[HSE06//r2SCAN+rVV10] bare TiO₂-terminated tetragonal SrTiO₃(001) after adsorption of 7.4 HCl per nm², removal of one surface atom as H2O(g), surface area of 1.21 nm² per cell (remark: not checked against measurements; a rebuilt layer, which a real surface needn't reach; an upper bound): E_removal (easiest site found, any ligands from the surface) = 1.67 eV
[RPBE//r2SCAN+rVV10] bare TiN(100), reaction GaMe3 → GaMe2* + Me* (dissociative adsorption), 1.16 nm² cell (remark: not checked against measurements; its electronic state is in doubt): reactant adsorption energy (negative if bound) = 0.11 eV, reaction energy ΔE, separated reactants → product = 0.76 eV